DFT results

crystal	symmetry	case	theory	remark	result
HfVS3Se	-	2D form	HSE06	-	largest single-site spin moment (m_max) 1.206 μ_B
NaAgO	I4/mmm	+1% uniaxial strain along [001]	HSE06@PBE	-	theoretical energy gap 2.36 eV
Sn2GePb	P3m1, no. 156	-	rSCAN	doubtful: it includes the strain energy of another functional's geometry	ΔEf 0.15 eV atom⁻¹
Co3PdFe2	P3m1, no. 156	-	r2SCAN	-	density of states within about 0.2 eV of the Fermi energy 0.734 states/eV per atom; spin polarization around the Fermi energy -61.57 %; largest single-site spin moment (m_max) 2.808 μ_B
Sn3Se4S2	-	sheet, +2% uniaxial strain in its plane, at right angles to a shortest lattice vector, other dimensions held	PET-OMat-S (machine-learned potential)	-	strain-induced change in total energy 3.021 meV per atom; in-plane uniaxial stress (+ tensile, − compressive) 1.101 N/m
AlB2N3	C2/m, no. 12	under 1.5 GPa pressure	LDA	-	theoretical energy gap 2.35 eV
Fe6CoPdNi2	P4mm	+3% uniaxial strain along [100], other dimensions held	PBEsol	-	total magnetic moment per atom 1.94 μ_B/atom
W3SnS8	Imm2, no. 44	-	r2SCAN+D3(BJ)-ATM	-	theoretical energy gap 0.00 eV
ScGa2AlO6	R3	-	PBEsol	doubtful: it includes the strain energy of another functional's geometry	ΔEf -2.60 eV atom⁻¹
Pt8GeSi7	Cm, no. 8	+1% (010) biaxial strain	PET-OMAD-S (machine-learned potential)	-	strain-induced change in total energy 1.736 meV per atom; average in-plane stress (tensile positive) 1.843 GPa
CdZnTeSe	I2_12_12_1, no. 24	-	PBE	-	theoretical density 5.438 g/cm³; average distance from each atom to its closest neighbor 2.599 Å; lattice parameter along the a axis 6.141 Å; b 6.152 Å; unit-cell parameter c 12.43 Å; average Te-site bond length (4 nearest neighbors) 2.752 Å
BaMn2SbBi	P3m1, no. 156	lattice fixed to that of CaMn2SbBi	LDA	-	density of states within about 0.2 eV of the Fermi energy 0.642 states/eV per atom; largest single-site spin moment (m_max) 3.018 μ_B